DFT results

Calculations on m-phase HfO2 (P21/c) containing scandium at 12.5% and niobium at 12.5% of all cations (fully relaxed, single Hf24Sc4Nb4O64 SQS) with r²SCAN+rVV10 yield an angle between the a and c axes of the monoclinic cell (β) of 99.3 deg and a unit-cell volume per cation site of 33.83 Å³. With r²SCAN+rVV10, we obtain for m-phase Hf0.5Zr0.5O2 (P21/c) containing yttrium at 6.25% and tantalum at 6.25% of all cations (epitaxial constraint: polar phase (001), biaxial strain 0%, orientation of lowest energy for this phase, 1 SQS, Hf14Zr14Y2Ta2O64) an angle between the a and c axes of the monoclinic cell (β) of 98.6 deg, a unit-cell volume per cation site of 34.54 Å³ and a (σxx + σyy)/2 with z along the plane normal, tensile positive of -0.8 GPa. With r²SCAN+rVV10, we obtain for P21/c ZrO2 with 6.25% of the cations replaced by Ce (epitaxial constraint: polar phase (001), biaxial strain -2%, orientation of lowest energy for this phase, 1 SQS, Zr30Ce2O64) an angle between the a and c axes of the monoclinic cell (β) of 97.7 deg, a unit-cell volume per cation site of 34.48 Å³ and a (σxx + σyy)/2 with z along the plane normal, tensile positive of -9.5 GPa. Calculations on P21/c HfO2 co-doped with 6.25% Gd and 3.12% Ce on the cation sublattice, charge-compensated by vacancies on 1.56% of O sites (fully relaxed, single Hf29Gd2CeO63 SQS) with r²SCAN+rVV10 yield an angle between the a and c axes of the monoclinic cell (β) of 98.7 deg and a unit-cell volume per cation site of 34.83 Å³. With r²SCAN+rVV10, we obtain for m-phase ZrO2 (P21/c) containing yttrium at 12.5% and niobium at 12.5% of all cations (fully relaxed, single Zr24Y4Nb4O64 SQS) an angle between the a and c axes of the monoclinic cell (β) of 98.9 deg and a unit-cell volume per cation site of 35.19 Å³. With r²SCAN+rVV10, we obtain for m-phase ZrO2 (P21/c) containing lutetium at 3.12% and tantalum at 3.12% of all cations (fully relaxed, single Zr30LuTaO64 SQS) an angle between the a and c axes of the monoclinic cell (β) of 99.1 deg and a unit-cell volume per cation site of 34.99 Å³. With r²SCAN+rVV10, we obtain for monoclinic Hf0.5Zr0.5O2, space group P21/c, doped with dysprosium (18.8% of cation sites) and containing 4.69% compensating oxygen vacancies (fully relaxed, single Hf13Zr13Dy6O61 SQS) an angle between the a and c axes of the monoclinic cell (β) of 98.5 deg and a unit-cell volume per cation site of 35.70 Å³. Calculations on monoclinic ZrO2, space group P21/c, doped with thulium (18.8% of cation sites) and containing 4.69% compensating oxygen vacancies (fully relaxed, single Zr26Tm6O61 SQS) with r²SCAN+rVV10 (remark: the monoclinic phase is strongly distorted) yield an angle between the a and c axes of the monoclinic cell (β) of 97.8 deg and a unit-cell volume per cation site of 35.57 Å³.